{"compound": "amorphous MoO3, OH coverage 4.1 nm⁻² (native MoOx model)", "system": "reaction [C2H5O]* + Hf(NMe2)4 → NMe2* + [C2H5O]Hf(NMe2)3 (Hf(NMe2)4 = tetrakis(dimethylamido)hafnium) at a full inhibitor layer of ethanol (bound by EtOH + OH* → C2H5O* + H2O; 3.4 per nm²), less one molecule per cell,, simulation cell cross-section 1.46 nm²", "method": "HSE06-D3(BJ)//r2SCAN+rVV10", "remark": "not checked against measurements; its electronic state is in doubt; one patch of a glass that a learned potential made", "E(adsorbed products) − E(separated reactants) [eV]": -2.04, "reaction energy to the fully separated products, referenced to the separated reactants [eV]": -0.80}
{"compound": "SiClF3(ads) → SiF3(ads) + Cl(ads) on Si-terminated Mo3Si(110)", "method": "RPBE//rev-vdW-DF2", "remark": "not checked against measurements", "energy of reaction with all species adsorbed separately [eV]": -0.43}
{"compound": "anatase TiO2(001) with a terminal hydroxyl coverage of 4.7 OH/nm²", "system": "reaction O-H* + SiCl4 → O-SiCl3* + HCl (first ligand exchange), periodic surface cell, 1.28 nm²", "method": "HSE06-D3(BJ)//r2SCAN+rVV10", "remark": "not checked against measurements", "reaction energy with both reactants and products at infinite separation [eV]": -0.60, "energy of reaction from isolated reactants to adsorbed products, before any product desorbs [eV]": -0.97, "ΔE_des of the gaseous product [eV]": 0.37}
{"compound": "elementary step HCN* → CN* + H* at the Al/Sc-terminated (111) surface of Al3Sc", "method": "optB88-vdW//rev-vdW-DF2", "remark": "not checked against measurements; the surface itself rearranges", "energy of reaction with all species adsorbed separately [eV]": -0.09}
{"compound": "borosilicate glass with a 4:15 molar ratio of boron to silicon (model composition Si30B8O72)", "system": "reaction Si-O + H2O → Si-OH + H-O of one molecule with one Si-O bond, single 1.62 Å bond picked for low TS energy, attacked Si 4-fold coordinated by O, leaving O 2-fold coordinated by Si, bond angle at that O 149°", "method": "PBE0-D3(BJ) on r2SCAN+rVV10 geometries", "remark": "the same calculation in r2SCAN+rVV10 missed its lab check on reaction energies; the glass is a bond-switching model", "energy of reaction from the separated gas molecule and glass, negative when energetically favored [eV]": -0.33}
{"compound": "reaction Ti(N(CH3)2)3(NH2)(Cp)* + H* → Ti(N(CH3)2)2(NH2)(Cp)* + HN(CH3)2* on N/Ti-terminated TiN(100)", "method": "optB88-vdW//rev-vdW-DF2", "remark": "this method puts whole depositions too far uphill", "energy of reaction with all species adsorbed separately [eV]": -1.78}
{"compound": "Ru (0001), bare", "system": "reaction HfCp2Cl2 → C10H9Cl2Hf* + H* (by C-H scission; HfCp2Cl2 = dichlorobis(cyclopentadienyl)hafnium), simulation cell cross-section 1.01 nm²", "method": "RPBE//r2SCAN+rVV10", "remark": "not checked against measurements; other bonds change too", "energy change from isolated reactants to adsorbed products, surface annealed [eV]": 0.67}
{"compound": "CH2CCHCCH* + O* -> CHCCHCCH* + OH* on Mo (110)", "method": "r2SCAN+rVV10//rev-vdW-DF2", "remark": "not checked against measurements", "energy of reaction with all species adsorbed separately [eV]": 0.42}